Simulation summary

Formula & Symmetry & Functional & Formation energy [eV/atom] & observed \\
\hline
cubic perovskite potassium manganese fluoride & - & BEEF-vdW & -2.8 & - \\
CdCl2-type cobalt chloride & - & vdW-DF-cx & -0.7 & formation enthalpy -313 kJ/mol (CdCl2 type) \\
delta-dinickel silicide & - & rev-vdW-DF2 & -0.5 & formation enthalpy -34.1 kcal/mol (orthorhombic, 298 K) \\
Cd12Ge17B8O58 & P-4 & RPBE & -1.5 & - \\